Calculated properties

Calculations on a freestanding Hf0.5Zr0.5O2 membrane with (001) faces and 6 cation layers, derived from the monoclinic P21/c polymorph (Hf and Zr in alternate planes, with 2 H2O taken up on each face per 27 Å² cell) with PBEsol on r2SCAN+rVV10 geometries (remark: not checked against measurements) yield an energy with respect to the bulk monoclinic (P21/c) phase and isolated H2O at 0 K of -38.7 meV per cation and an energy of the parent bulk crystal relative to the bulk monoclinic (P21/c) phase of 0.1 meV per cation.